α-cristobalite SiO2(101) with a single-silanol density of 4.9 nm⁻², reaction O-InMe2* + MeNH2 → O-InMe(NHMe)* + CH4 (co-reactant's ligand exchange; following O-H* + InMe3 → O-InMe2* + CH4; the grafted In is bonded to one O and one OH of the surface), simulation box cross-sectional area: 1.63 nm2 by HSE06-D3(BJ)//r2SCAN+rVV10 with a CCSD(T) cluster correction (remark: not checked against measurements; includes a rearrangement of the surface) -> pre-reaction adsorption energy (negative = energetically favorable) -1.07 eV
Si(001)-(2×1):H surface, apart from the reacting sites, reaction PCl3(g) → PCl2* + Cl* (dissociative adsorption) at neighbouring atoms of two dimers in one row (bare Si and bare Si), slab model with a 2.36 nm² lateral cell by r2SCAN+rVV10 (remark: not checked against measurements) -> ΔE_ads before reaction (negative if bound) -1.12 eV, energy of the product relative to the separated reactants -3.30 eV
Ge(110) surface with each topmost Ge atom bonded to one H atom, etch step (*Ge)(*GeH)2GeF + HCl(g) → (*GeH)2GeClF + *GeH (HCl breaking the Ge-Ge back bond), simulation box with 1.36 nm² in-plane area by RPBE//r2SCAN+rVV10 (remark: not checked against measurements) -> energy of adsorption before reaction (negative = favourable) -0.06 eV, E(product) − E(separated reactants) 0.13 eV